First-principles data

Task: estimate the LDA result for a thin (110)-oriented layer of NiPt (~8 Å thick ({100} of the parent cubic lattice), outermost Pt replaced by Al).
Answer: density of states within about 0.2 eV of the Fermi level 0.844 states/eV per atom